DFT results

HSE06 hybrid DFT run on β-silicon carbide, Co substitutional on C (Co_C) (remark: a further charge may be stable; this method missed its lab check) finished: most positive stable charge = 2 e, lowest stable charge state = 0.00 e
DD-RSH-CAM run on YAl3N4 [Cm], Cl on N's site, an ordered alloy, on the 2a site with 4 Al neighbours at a mean 2.02 Å (remark: a lower state may be missing; a further charge may be stable) finished: most positive stable charge = 2 e, lowest stable charge state = 0.00 e
HSE06 hybrid DFT run on HfZrO4 [Cmmm], W on Zr's site (remark: a further charge may be stable) finished: most positive stable charge = 2 e, lowest stable charge state = -1 e
HSE06 hybrid DFT run on B-tantalum pentoxide [C2/c, No. 15], Ag at an interstitial site (Ag_i) (remark: a lower state may be missing; a charge may not be stable; the carriers may be the host's own; this method missed its lab check) finished: most positive stable charge = 5 e